Within optB88-vdW//rev-vdW-DF2, *SiClOCH3 → *SiOCH3 + *Cl on NbSi2(10-12) (Si-terminated) (remark: the same calculation in rev-vdW-DF2 missed its lab check) is found to have an activation barrier from the adsorbed reactant of 0.52 eV.
Within r2SCAN+rVV10, the reaction Mo(HCOO)3* → Mo(HCOO)3(g) at the added Mo atom (originally bonded to 4 Mo) on Mo(110) with one atom added on the surface (cell area 1.75 nm²) (remark: not checked against measurements; a state may be metastable) is found to have a desorption energy of the etch product of 6.28 eV.
The initial uptake of HfCl4 after the inhibitor methanesulfonic acid (100 Pa; a layer with a one-molecule gap in each cell wherever it stays) on bare tungsten(110) versus amorphous SiO2, OH coverage 4.1 nm⁻² (precursor partial pressure 10 Pa) was studied in transition-state theory on r2SCAN+rVV10 (no better than guessing on published processes) (remark: this method missed its lab check on sticking probabilities; first steps on ideal surfaces, not a film's selectivity; one patch of a glass that a learned potential made; the limits are for a further step that takes 1 s or no time; the slab has a lower form; this approach missed its lab check on selectivity; uptake on SiO2 may be too low; uptake on W(110) is rough), where its lower limit of log10 of the uptake rate on W(110) over that on SiO2 (150 °C) equals -1.6, its lower limit of log10 of the uptake rate on W(110) over that on SiO2 (250 °C) equals -3.9, its upper limit of log10 of the uptake rate on W(110) over that on SiO2 (150 °C) equals 0.6 and its upper limit of log10 of the uptake rate on W(110) over that on SiO2 (250 °C) equals 1.3.
One impact of a neutral 25 eV He atom on clean W(100) (incident along the normal, on a line that passes 1.19 Å from W at the top and 1.11 Å from W 1.5 Å below the top, slab at 0 K, at the moment of the greatest force on the projectile) was studied in r2SCAN+rVV10 on r2SCAN geometries (remark: not checked against measurements; one trajectory, not a mean), where its potential energy (relative to the slab at rest and the projectile far away) equals 20.09 eV.
Within harmonic transition-state theory on optB88-vdW//rev-vdW-DF2, the decomposition of chemisorbed or physisorbed AlClI to surface-bound AlI and Cl on Al/Ni-terminated NiAl(110) (remark: the same calculation in rev-vdW-DF2 missed its lab check on barriers) is found to have a log10 of the forward rate constant in s⁻¹ (200 °C) of 7.0, a log10 of the forward rate constant in s⁻¹ (300 °C) of 7.9, a log10 of the forward rate constant in s⁻¹ (400 °C) of 8.6 and a log10 of the backward rate constant in s⁻¹ (300 °C, per site at unit coverages) of 12.4.
Within rev-vdW-DF2//r2SCAN+rVV10, the etch step (*O)3SiF + HBr(g) → (*O)2SiBrF + *OH (HBr breaking the Si-O back bond) on amorphous SiO2 surface with a coverage of 4.1 OH/nm² (Si site, starting coordination 1 F (1.56 Å) + 3 O (1.61, 1.62, 1.63 Å), rupture of the 1.63 Å bond, lateral cell area 1.45 nm²) (remark: r2SCAN+rVV10 missed its lab check on barriers; one patch of a glass that a learned potential made; one site of one small amorphous model; the surface is metastable, as it has a lower form) is found to have an activation barrier (from the adsorbed state) of 1.18 eV, a transition-state energy (relative to the separated reactants) of 0.67 eV and a reverse barrier of 1.52 eV.
Ga on Ti's site in rhombohedral BaTiO3 in R3m was studied in r2SCAN with HSE06 band edges + a polaron self-interaction correction (remark: a charge may not be stable; the host's gap is unsure; the carriers probably lie mostly on the host's atoms; this method missed its lab check), where its transition level above valence band (0/-1) equals 0.56 eV and its transition level below conduction band (0/-1) equals 3.40 eV.
Within r2SCAN with HSE06 band edges, the point defect Mo_i in CuAu-ordered Ga0.5Al0.5As (ordered phase of the alloy) (remark: a lower state may be missing) is found to have a zero phonon line (electron capture at charge +1) of 0.99 eV, a relaxation energy (electron capture at charge +1) of 0.14 eV, a mean phonon energy (electron capture at charge +1) of 31 meV, a lower bound on the Huang Rhys factor (electron capture at charge +1) of 4.5, a classical barrier to nonradiative capture (electron capture at charge +1) of 1.31 eV and an emission width at 300 K (electron capture at charge +1) of 0.21 eV.
Within ωB97M-V without VV10//ωB97X-D3(BJ), gaseous MgCp(NCO) (name: (cyclopentadienyl)(isocyanato)magnesium) is found to have a dipole moment of 4.71 D.
Within ωB97M-V/SMD//B3LYP-D4, F⁻-induced Ge–Si bond scission in the SiGe model cluster GeF3-SiH3 in water (with 3 extra explicit water molecules and 1 M etchant, via an associative route) (remark: this method missed its lab check; ωB97M-V's barriers for Ge and SiGe are far above those from measured etch rates) is found to have a gas-phase electronic part of the Gibbs energy barrier at 25 °C of 173.5 kJ/mol, a continuum solvation part of the Gibbs energy barrier at 25 °C of -10.4 kJ/mol, a zero-point part of the Gibbs energy barrier at 25 °C of -10.7 kJ/mol, a thermal enthalpy part of the Gibbs energy barrier at 25 °C of -5.9 kJ/mol and an entropic (-TΔS) part of the Gibbs energy barrier at 25 °C of 13.5 kJ/mol.
La-doped tetragonal (P42/nmc) ZrO2 with La on 12.5% of cation sites and compensating vacancies on 3.12% of O sites (in-plane lattice fixed to the polar phase's (111) plane at +2% biaxial strain, most stable orientation of this phase, one Zr28La4O62 special quasirandom structure) was studied in LDA (remark: not checked against measurements; the tetragonal cell is distorted, and is tetragonal only on average), where its shortest edge of the pseudocubic cell equals 5.146 Å, its middle edge of the pseudocubic cell equals 5.160 Å and its longest edge of the pseudocubic cell equals 5.187 Å.
Within RPBE//r2SCAN+rVV10, the etch step H2O2(g) → H2O (near the surface, with no covalent bond to it) + O (on its neighbour Si and the site's own Si), with the surface's Si-Si (the named bond) parted (the first reaction of H2O2 near the Si-Si back bond of (*Si)2SiF2; once the site has reacted with 1 HF) on mono-H-terminated Si(100)-(2×1) (one H bonded to each dimer atom) (cell area 1.18 nm²) (remark: r2SCAN+rVV10 missed its lab check on barriers; another bond may react more easily) is found to have an activation barrier (from the adsorbed state) of 0.48 eV, a transition-state energy (relative to the separated reactants) of 0.64 eV, a reverse barrier of 5.16 eV and an overall barrier (largest rise from any state to a later one) of 0.64 eV.
gaseous SnF3I (name: trifluoroiodotin) was studied in r2SCAN-D4//ωB97X-D3(BJ) (remark: not checked against measurements), where its vertical ionization energy equals 11.05 eV, its adiabatic ionization energy equals 10.58 eV and its adiabatic electron affinity equals 2.76 eV.
Within rev-vdW-DF2, the surface reaction AlH(Me-amd)(ads) → AlH(ads) + Me-amd(ads) on Rh(111) (Me-amd: N,N'-dimethylacetamidinate) (remark: this method missed its lab check; DFT didn't follow the whole path) is found to have an activation barrier from the adsorbed reactant of 0.79 eV.
A Zn atom (bonded to 4 O; to 5 O without the defect; 2.24 Å from the defect) at an O vacancy (charge 0; the missing O was bonded to 2 In and 1 Zn; nearest metals In at 1.4 Å, In at 2.1 Å, Zn at 2.2 Å, In at 3.2 Å and Zn at 3.3 Å) in amorphous In-Ga-Zn oxide (In:Ga:Zn = 5:1:3) was studied in HSE06 on r2SCAN geometries (remark: such values missed their lab check; a learned potential made the glass), where its quadrupole coupling C_Q of ⁶⁷Zn equals -26.4 MHz.
Within HSE06, substrate-free 1L 2H-MoSe2 with one Ni adatom (remark: such values missed their lab check) is found to have a transition level above valence band (+1/0) of 0.79 eV, a transition level below conduction band (+1/0) of 1.18 eV and a transition level relative to the vacuum level (+1/0) of -4.93 eV.
Within RPBE//rev-vdW-DF2, the cyclo[CH(SiI3)CHCHCHCH](ad) → C5H5(ad) + SiI3(ad) reaction on the Si termination of TiSi(210) (unit cell with b < c < a) (remark: not checked against measurements; an adsorbate has partly split) is found to have a reaction energy (each species adsorbed separately) of -1.04 eV.
Within r2SCAN with semicore states, an O atom (bonded to 1 In, 1 Ga and 1 Zn at 1.83 to 2.21 Å) in amorphous In-Ga-Zn oxide (In:Ga:Zn = 3:1:2) (defect-free, quenched sample 1) (remark: such values missed their lab check; a learned potential made the glass) is found to have a quadrupole coupling C_Q of ¹⁷O of 3.09 MHz.
Within r2SCAN, amorphous Al2SiO5 with one added Ru atom (defect charge +1, ensemble average over cells) (remark: a learned potential made the glass) is found to have a Bader charge of Ru (at the transition state of migration) of 0.65 e, a net spin moment (at the transition state of migration) of 3 μB, a distance from Ru to its nearest atom (at the transition state of migration) of 2.05 Å and a strain energy of the glass (at the transition state of migration) of 1.38 eV.
Within rev-vdW-DF2, cyclo[CCH2CH2CHCHCH2CH2CH] adsorbed on Ir(111) precovered with 3.9 C per nm² (1.03 nm² cell) (remark: the layer rearranges into a higher form than its reference, and a lower one may exist; the search may have missed a lower arrangement of the layer) is found to have a net Bader charge on the adsorbate of -0.16 e, a work function change on adsorption of -1.19 eV and a highest harmonic wavenumber of the adsorbate of 2985 cm-1.
Within r2SCAN, an O atom (bonded to 3 In; 2.83 Å from the defect) (the higher in coupling of 2 such) at interstitial H (charge +1; as a hydroxyl; nearest metals In at 2.7 Å, In at 2.8 Å, In at 3.1 Å, In at 3.2 Å and In at 3.2 Å) in amorphous In2O3 (remark: such values missed their lab check; a learned potential made the glass; includes a lasting rearrangement of the glass; the sign means little, as η is near 1) is found to have a quadrupole coupling C_Q of ¹⁷O of 5.52 MHz and a field-gradient asymmetry η of 0.97.
The point defect Ta_Al in ordered In0.125Al0.875N in Cm, No. 8 (ordered alloy, 4b site with 4 N nearest neighbors at an average distance of 1.90 Å, chemical potentials set to those of the pure elements) was studied in HSE06 (remark: a hybrid suits this metal reservoir poorly; not checked against measurements), where its formation energy with Fermi level in mid gap equals 1.67 eV, its most stable charge with Fermi level in mid gap equals 2 e, its formation energy with Fermi level at valence band top (charge +2) equals -2.88 eV, its formation energy with Fermi level at valence band top (charge +1) equals 0.27 eV and its formation energy with Fermi level at valence band top (charge 0) equals 4.12 eV.
Within DD-RSH-CAM, Y on Ge's site in rutile GeO2 in P42/mnm (remark: this charge state isn't settled) is found to have a distance from the Y atom to its nearest neighbour, O (charge +1) of 2.02 Å, a displacement of the Y atom from the lattice site (charge +1) of 0.53 Å, a distance from the Y atom to its nearest neighbour, O (charge 0) of 2.04 Å, a displacement of the Y atom from the lattice site (charge 0) of 0.28 Å, a distance from the Y atom to its nearest neighbour, O (charge -1) of 2.11 Å and a displacement of the Y atom from the lattice site (charge -1) of 0.09 Å.
Within PBEsol, disorder due to antisite defects in Al3Pd2 in P-3m1, No. 164 (LRO parameter 0.75, ordered = 1, random = 0) is found to have a typical distance from Pd to the nearest Pd of 2.81 Å, a typical distance from Pd to the nearest Al of 2.48 Å and a typical distance from Al to the nearest Al of 2.77 Å.